Formula	Symmetry	System	experiment	Method	Computed bandgap energy [eV]
TaGe₂	I4/mmm, tetragonal	keeping the MoGe₂ lattice	unstrained TaGe2 (phase not stated): band gap = 0 eV (metallic, no gap)	HSE06	0.00
Sn₂Pb₉Si	P3m1, trigonal	-	-	TASK	0.00
GaAl2P3	I-4m2	-	-	DD-r2SCANH	2.42
Cs₂NaAsF₆	Fm3̄m, cubic	-	-	HSE06	5.94